| crystal | symmetry | case | theory | remark | result |
|---|---|---|---|---|---|
| amorphous SiO$_2$ surface with an OH density of 4.1 nm⁻² | - | reaction [C7H17NO2Si]H* + MoCl5 → [C7H17NO2Si]MoCl4* + HCl at a full inhibitor layer of (3-aminopropyl)triethoxysilane (bound by APTES + H* → SiC7H18NO2* + C2H6O; 1.4 per nm²), 1.45 nm² surface unit cell, gas-phase pressure of 10 Pa | transition-state theory on rev-vdW-DF2//r²SCAN+rVV10 | not checked against measurements; an unconfirmed saddle; one patch of a glass that a learned potential made; the slab has a lower form; with estimated vibrations | Arrhenius activation energy of the reaction from the adsorbed state (400 °C) 0.35 eV; log10 of the rate constant of the reaction from the adsorbed state in s⁻¹ (400 °C) 10.1; log10 of the reverse rate constant in s⁻¹ (400 °C) 9.1; log10 of the reaction probability per collision (400 °C) -2.9 |
| SrIrGe3 | I4mm | r2SCAN structure | HSE06 + Boltzmann transport with a constant mean free path | the same calculation in r2SCAN missed its lab check; the mean Hall coefficient's sign depends on the scattering that is assumed | ordinary weak-field Hall coefficient at 295 K (negative if electron-like) (field along a) -0.335 ×10⁻¹⁰ m³/C; ordinary weak-field Hall coefficient at 295 K (negative if electron-like) (field along c) 0.871 ×10⁻¹⁰ m³/C; ordinary weak-field Hall coefficient at 295 K (negative if electron-like) (averaged over directions) 0.067 ×10⁻¹⁰ m³/C |
| Sn in place of one W atom 4.6 Å below the W(100) surface | - | - | r²SCAN+rVV10 on rescaled rev-vdW-DF2 geometries | the same calculation in rev-vdW-DF2 missed its lab check on pure metals | substitution energy (Sn taken from solid α-Sn, W returned to solid W) 2.12 eV |
| interstitial H in amorphous InGaZnO4 (cooled at 270 K/ps) | - | mean over samples, Fermi level at the conduction band minimum, against ½H2 | HISS | a learned potential made the glass; not checked against measurements | formation energy at the most stable site (charge +1) -0.88 eV; formation energy at the most stable site (charge -1, counting only the hydride at -1) 0.15 eV |
| cyclo[C(CHCH$_2$)CHCHCHCH](ads) + O(ads) → cyclo[C(CHCH)CHCHCHCH](ads) + OH(ads) on Rh(111) | - | - | rev-vdW-DF2 | not checked against measurements | reaction energy (each species adsorbed separately) 0.29 eV |
| Sn:HfO$_2$ in the non-polar Pbcn phase, 25% Sn on cation sites | - | σ = 0, single SQS configuration, Hf$_{24}$Sn$_8$O$_{64}$ | PBEsol | not checked against measurements | shortest edge of the pseudocubic cell 4.883 Å; middle edge of the pseudocubic cell 5.203 Å; longest edge of the pseudocubic cell 5.715 Å |
| monoclinic hafnium(IV) oxide | - | complex of substitutional S on the O site and substitutional Si on the Hf site (S$_{\mathrm{O}}$–Si$_{\mathrm{Hf}}$), charge 0, at a 4-fold site of O, C1 symmetry, local vibrational mode: the only one, mainly a stretch of O-Si | r²SCAN | its lab check passed, but had no case like this; may lie within the host's longitudinal optical band | harmonic wavenumber 851 cm-1; harmonic wavenumber (³⁰Si in place of ²⁸Si at the defect's Si) 845 cm-1 |
| perovskite polymorph of NdScO$_3$ | - | Pnma, stress-free, axes a$_{pc}$ ≤ b$_{pc}$ ≤ c$_{pc}$ | PBEsol | the same calculation in r2SCAN+rVV10 missed its lab check | soft-mode frequency along a 147 cm-1; soft-mode frequency along b 168 cm-1; soft-mode frequency along c 168 cm-1; soft-mode share of the ionic permittivity along a 0.52; soft-mode share of the ionic permittivity along b 0.28; soft-mode share of the ionic permittivity along c 0.28 |
| interstitial fluorine at the commensurate interface between Ti(0001) and silicon-terminated CoSi$_2$(111) | - | areal solute density 1/0.86 nm⁻², commensurate 7:12 surface cells, θ = 10.9°, ε(Ti) = -2.2%, -2.2% | r²SCAN | this method missed its lab check; an idealized interface, with no sites tried inside the Ti; the partner has distorted; the fracture surfaces are metastable; the host has moments that may be an artifact; the interface was relaxed in a higher electronic state; the conductor would break within itself first | Rice-Wang change in the work of separation per solute atom (negative if embrittling) (solute on the CoSi2 fracture surface) 0.19 eV; change in the work of separation per area (solute on the CoSi2 fracture surface) 0.04 J/m² |
| polar orthorhombic (Pca21) ZrO$_2$ with La on 12.5% of the cation sites and compensating vacancies on 3.12% of the O sites | - | (111) film, biaxial strain ε = 0%, one quasi-random cation arrangement in a Zr$_{28}$La$_4$O$_{62}$ cell | r²SCAN+rVV10 | the polar phase is strongly distorted | volume per cation site 35.25 Å³; mean polar displacement of the anions from their fluorite sites 0.178 Å; mean in-plane stress (positive if tensile) 0.4 GPa |
| amorphous oxide with a metal composition of In:Ga:Zn = 1:2:1 | - | O atom (bonded to 2 Ga and 1 Zn; to 1 Ga and 2 Zn without the defect; 2.53 Å from the defect) at interstitial H (charge -1; as H on metal; nearest metals Zn at 1.6 Å, In at 2.2 Å, Ga at 2.2 Å, Ga at 3.3 Å and Zn at 3.6 Å) | HSE06 on r²SCAN geometries | such values missed their lab check; a learned potential made the glass; usually not the lowest form at this charge; includes a lasting rearrangement of the glass | quadrupole coupling C_Q of ¹⁷O 5.38 MHz |
| isolated neutral Co–Zn atom pair | - | state: lowest found, energy reference: free atoms | scalar-relativistic ωB97M-V | not checked against measurements | interaction energy (0.6 Å apart) 666.1 eV; interaction energy (0.7 Å apart) 390.9 eV; interaction energy (0.8 Å apart) 239.2 eV; interaction energy (0.9 Å apart) 146.1 eV; interaction energy (1 Å apart) 89.66 eV; interaction energy (1.1 Å apart) 56.09 eV |